DFT results

Ag3ClBr2 (P-6m2) was studied in PET-OMat-S (machine-learned potential), where its E_f equals -0.45 eV per atom.
ordered NaCl0.5Br0.5 (R-3m) was studied in DFT-PBEsol, where its E_f equals -1.75 eV per atom.
SrSiN2 (P-6m2) was studied in optB88-vdW (remark: doubtful: it includes the strain energy of another functional's geometry), where its E_f equals 0.84 eV per atom.
Sc2Ga2YN5 (I-4m2) was studied in DFT (LDA) (remark: doubtful: it includes the strain energy of another functional's geometry), where its E_f equals -1.42 eV per atom.
Ta2Si (I4/mcm) was studied in DFT (LDA) (remark: doubtful: it includes the strain energy of another functional's geometry), where its E_f equals -0.56 eV per atom. When it is measured, the formation enthalpy is -125.6 kJ/mol, or -0.4339 eV/atom (tetragonal).
cubic perovskite SrHfO3 was studied in DFT (LDA), where its E_f equals -3.77 eV per atom. When SrHfO3 (monoclinic) is measured, the formation enthalpy is -1783.6 kJ/mol (298 K).
Within DFT-PBE, ordered AlP0.8As0.2 (R3m) is found to have an E_f of -0.60 eV per atom.
Sc4YN5 (C2/m) was studied in SevenNet-l3i5+D3(BJ) (machine-learned potential), where its E_f equals -2.04 eV per atom.
Within PET-OMAD-S (machine-learned potential), ordered In0.6Al0.4N (R3m) is found to have an E_f of -0.50 eV per atom.
Mg2ScNbO6 (Pmm2) was studied in DFT-PBE (remark: doubtful: it includes the strain energy of another functional's geometry), where its E_f equals -2.66 eV per atom.
YAlO3 (R32) was studied in DFT-PBE (remark: doubtful: it includes the strain energy of another functional's geometry), where its E_f equals -3.08 eV per atom. Experimentally, YAlO3 (perovskite, Pnma) has a formation enthalpy of -1813.4 kJ/mol (298 K).
RuCo3 (Pm-3m) was studied in MACE-MPA-0 (machine-learned potential), where its E_f equals 0.15 eV per atom.
Hf3NbTi2N6 (C2/m) was studied in optB88-vdW, where its E_f equals -1.95 eV per atom.
CoPbSn2 (Cmce) was studied in DFT-PBE, where its E_f equals 0.11 eV per atom.
Sc2GaBN4 (Imm2) was studied in DFT-PBEsol, where its E_f equals -0.70 eV per atom.
MgCdZnTe3 (P3m1) was studied in DFT-r2SCAN, where its E_f equals -0.71 eV per atom.
ZrTaCN (P4/mmm) was studied in DFT-PBEsol, where its E_f equals -1.13 eV per atom.
Within PBE+U, K3V2SbO6 (C2/m) is found to have an E_f of -2.00 eV per atom.
Within DFT-PBE, TaMoO4 (P21/c) is found to have an E_f of -2.10 eV per atom.
InGaTe2 (P-6m2) was studied in PET-OMat-S+D3(BJ) (machine-learned potential), where its E_f equals -0.29 eV per atom.
Within MACE-MPA-0 (machine-learned potential), RhAl3 (Pm-3m) is found to have an E_f of -0.51 eV per atom.
Within DFT-PBE, TlMgLaMoO6 (F-43m) is found to have an E_f of -2.24 eV per atom.
MgZr2N3I (P4/mmm) was studied in PET-OMAD-S (machine-learned potential), where its E_f equals -1.39 eV per atom.
ordered SnS0.25Se1.75 (P3m1) was studied in optB88-vdW, where its E_f equals -0.13 eV per atom.
Within MACE-MPA-0 (machine-learned potential), YAgOSe (R3m) (remark: doubtful: it relaxed to a cell whose proportions differ from the given one's by over 8%) is found to have an E_f of -1.64 eV per atom.
Within MACE-MPA-0 (machine-learned potential), AgSbS2 (R3m) is found to have an E_f of -0.10 eV per atom. When AgSbS2 (phase not stated) is measured, the formation enthalpy is -0.267 eV/atom (298 K, EMF).
Na5Sr2Bi3 (I4/mmm) was studied in DFT-PBEsol, where its E_f equals -0.51 eV per atom.
Within DFT-PBEsol, BaNi2Ge2 (I4/mmm) is found to have an E_f of -0.49 eV per atom.
Within DFT (LDA), Bi2Te2S (R3m) (remark: doubtful: it includes the strain energy of another functional's geometry) is found to have an E_f of -0.26 eV per atom.
A 2D sheet of ZrPtS3Se was studied in PET-OMAD-S (machine-learned potential), where its E_f equals -0.91 eV per atom.
Within PBE+D3, ordered In0.25Ga0.75Sb (Amm2) is found to have an E_f of -0.16 eV per atom.
ordered Sc0.5In0.5N (Pmn21) was studied in MACE-MPA-0 (machine-learned potential), where its E_f equals -0.80 eV per atom.